When HfMoSn₂S₈ in C2/m is calculated with r2SCAN, the volume is 23.1 Å³ per atom.